Calculated properties

1. side-chain bond scission in cyclo[C(C(C)(CH<sub>3</sub>))CHCHC(CH<sub>2</sub>)CHCH]* to form cyclo[C(C(C)(CH<sub>2</sub>))CHCHC(CH<sub>2</sub>)CHCH]* and H* on Ru(0001): rev-vdW-DF2 d(C–H) at the transition state for the bond being cleaved 1.59 Å, TS imaginary mode frequency with a frozen slab (absolute value) 975 cm⁻¹, q<sub>Bader</sub>(ads) at the TS -1.04 e, change in forward activation energy on including zero-point energy -0.15 eV
2. reaction Ir(MeCp)(cod)* → Ir(cyclo[C(CH2)CHCHCHCH])(cod)* + H* on Ir(211), cod: 1,5-cyclooctadiene: rev-vdW-DF2 d(C–H) at the transition state for the bond being cleaved 1.44 Å, TS imaginary mode frequency with a frozen slab (absolute value) 760 cm⁻¹, q<sub>Bader</sub>(ads) at the TS -0.19 e, change in forward activation energy on including zero-point energy -0.14 eV
3. CH<sub>3</sub>CH* + O* → CH<sub>2</sub>CH* + OH* on Mo(321): rev-vdW-DF2 d(C–H) at the transition state for the bond being cleaved 1.42 Å, H-O bond length in the transition state (forming bond) 1.23 Å, TS imaginary mode frequency with a frozen slab (absolute value) 1511 cm⁻¹, q<sub>Bader</sub>(ads) at the TS -1.57 e, change in forward activation energy on including zero-point energy -0.12 eV
4. the reaction cyclo[CCH2CH2CH(O)CHCH2CH2CH]* → cyclo[CCH(O)CH2CH2CCHCH2CH2]* + H* on Rh(211): rev-vdW-DF2 d(C–H) at the transition state for the bond being cleaved 1.50 Å, TS imaginary mode frequency with a frozen slab (absolute value) 695 cm⁻¹, q<sub>Bader</sub>(ads) at the TS -0.64 e, change in forward activation energy on including zero-point energy -0.11 eV